Calculations on fluorine incorporated in place of oxygen in the amorphous InGaZnO₄ network (charge +1, F as fluoride, bonded to In (2.19 Å), In (2.19 Å), Zn (2.35 Å)) with r²SCAN (remark: a learned potential made the glass) yield a highest harmonic vibrational frequency of the defect atoms (host fixed) of 329 1/cm and a q_Bader of that F of -0.78 e.